interstitial H in the near-interface region of the Al2O3/In-terminated InAs(001) system, 2.1 Å into the InAs from interface 2, the lower cation-terminated (001) face of InAs against Al2O3, bonded to 1 As at charge +1, bonded to 1 In at charge -1; r²SCAN (remark: one site in one model; one charge is only metastable; includes a wider rearrangement of the stack; not converged with the cell's size; the same calculation in HSE06 missed its lab check); Et − Ev (+1/-1), InAs: 0.64 eV